DFT results

Compound & Space group & System & Theory & Result \\
\hline
Fe$_{3}$Pt & Pm-3n & - & G0W0@PBEsol & lifetime of electrons at 2 eV by G0W0 from PBEsol 2.7 fs; inelastic mean free path of electrons at 2 eV by G0W0 from PBEsol 0.8 nm; inelastic mean free path of electrons at 5 eV by G0W0 from PBEsol 0.5 nm; lifetime of holes at 2 eV by G0W0 from PBEsol 3.5 fs; inelastic mean free path of holes at 2 eV by G0W0 from PBEsol 0.5 nm; ratio of majority to minority electrons' paths at 2 eV by G0W0 from PBEsol 18.7 \\
Fe3Co2 & I4/mmm & - & G0W0@PBEsol & lifetime of electrons at 2 eV by G0W0 from PBEsol 2.9 fs; inelastic mean free path of electrons at 2 eV by G0W0 from PBEsol 1.2 nm; inelastic mean free path of electrons at 5 eV by G0W0 from PBEsol 1.1 nm; lifetime of holes at 2 eV by G0W0 from PBEsol 5.6 fs; inelastic mean free path of holes at 2 eV by G0W0 from PBEsol 0.9 nm; ratio of majority to minority electrons' paths at 2 eV by G0W0 from PBEsol 24.7 \\
Sc$_{2}$NS & P6$_{3}$/mmc & start: PBEsol & G0W0@PBEsol & lifetime of electrons at 2 eV by G0W0 from PBEsol 4.2 fs; inelastic mean free path of electrons at 2 eV by G0W0 from PBEsol 1.5 nm; lifetime of holes at 2 eV by G0W0 from PBEsol 23.7 fs; inelastic mean free path of holes at 2 eV by G0W0 from PBEsol 9.8 nm; inelastic mean free path of electrons at 5 eV by G0W0 from PBEsol 0.3 nm \\
Ta$_{2}$WRe & Fm-3m & start: PBEsol & G0W0@PBEsol & lifetime of electrons at 2 eV by G0W0 from PBEsol 22.3 fs; inelastic mean free path of electrons at 2 eV by G0W0 from PBEsol 12.0 nm; lifetime of holes at 2 eV by G0W0 from PBEsol 8.1 fs; inelastic mean free path of holes at 2 eV by G0W0 from PBEsol 3.2 nm; inelastic mean free path of electrons at 5 eV by G0W0 from PBEsol 1.4 nm \\
Mn$_{2}$Fe$_{3}$Ni$_{3}$ & P-4m2 & start: PBEsol & G0W0@PBEsol & lifetime of electrons at 2 eV by G0W0 from PBEsol 2.9 fs; inelastic mean free path of electrons at 2 eV by G0W0 from PBEsol 0.7 nm; lifetime of holes at 2 eV by G0W0 from PBEsol 2.8 fs; inelastic mean free path of holes at 2 eV by G0W0 from PBEsol 0.4 nm; inelastic mean free path of electrons at 5 eV by G0W0 from PBEsol 1.0 nm; ratio of majority to minority electrons' paths at 2 eV by G0W0 from PBEsol 40.1 \\
Fe$_{3}$Rh$_{2}$ & R-3m & - & G0W0@PBEsol & lifetime of electrons at 2 eV by G0W0 from PBEsol 2.2 fs; inelastic mean free path of electrons at 2 eV by G0W0 from PBEsol 1.0 nm; inelastic mean free path of electrons at 5 eV by G0W0 from PBEsol 1.2 nm; lifetime of holes at 2 eV by G0W0 from PBEsol 3.6 fs; inelastic mean free path of holes at 2 eV by G0W0 from PBEsol 0.7 nm; ratio of majority to minority electrons' paths at 2 eV by G0W0 from PBEsol 19.8 \\
NbW$_{3}$ & Fm-3m & start: PBEsol & G0W0@PBEsol & lifetime of electrons at 2 eV by G0W0 from PBEsol 21.5 fs; inelastic mean free path of electrons at 2 eV by G0W0 from PBEsol 15.1 nm; lifetime of holes at 2 eV by G0W0 from PBEsol 10.7 fs; inelastic mean free path of holes at 2 eV by G0W0 from PBEsol 4.7 nm; inelastic mean free path of electrons at 5 eV by G0W0 from PBEsol 1.9 nm \\
YScTi & P6$_{3}$/mmc & start: PBEsol & G0W0@PBEsol & lifetime of electrons at 2 eV by G0W0 from PBEsol 2.4 fs; inelastic mean free path of electrons at 2 eV by G0W0 from PBEsol 0.3 nm; lifetime of holes at 2 eV by G0W0 from PBEsol 1.3 fs; inelastic mean free path of holes at 2 eV by G0W0 from PBEsol 0.5 nm; inelastic mean free path of electrons at 5 eV by G0W0 from PBEsol 0.2 nm \\